an isolated pair of neutral Mg and Tc atoms, lowest electronic state found, relative to the separate atoms by scalar-relativistic r2SCAN (remark: not checked against measurements; r2SCAN's free Tc atom has a configuration that isn't the lowest in CCSD(T)) => interatomic potential at 1.5 Å 11.51 eV, interatomic potential at 1.6 Å 7.458 eV, interatomic potential at 1.8 Å 2.935 eV, interatomic potential at 2 Å 0.893 eV, interatomic potential at 2.2 Å 0.065 eV, interatomic potential at 2.4 Å -0.526 eV
gas-phase reaction Hf(CH3)2Cp2 + cyclo[NHSiH2NHSiH2] → Hf(NHSiH2NHSiH2CH3)(CH3)Cp2, second reactant: a molecular model of a silazane ring of two Si; surface modeled: silicon nitride by ωB97X-D3(BJ) (remark: a structure keeps a stray imaginary mode) => bond distance d(Si–N) (reactant 2, reacting bond) 1.73 Å, MBO of the reacting Si–N bond in reactant 2 1.05, Hirshfeld partial charge on Si at the reaction site of the second reactant 0.42 e